Computed values

- underdense amorphous InGaZnO4 of density 5.53 g/cm³, O atom (neighbours Ga at 1.81 Å (which has 4 O), Ga at 1.90 Å (4 O), In at 2.14 Å (6 O)), defect-free, quenched sample 1, 1 eV broadening, energy scale calibrated to ZnO's measured peak: r2SCAN with a full core hole (remark: such values missed their lab check; a learned potential made the glass) leading-edge position of the O K-edge XAS at σ_abs = 0.25 Mb 532.30 eV, spectral centroid Ec of the oxygen K-edge absorption in the range 528 to 548 eV 538.73 eV, oxygen K-edge absorption peak energy (1st of 4 peaks) 534.3 eV, O K-edge absorption peak energy (2nd of 4 peaks) 538.1 eV, O K-edge XANES peak position (peak 3 of 4) 540.7 eV, O K-edge XAS peak position (4th of 4 peaks) 546.6 eV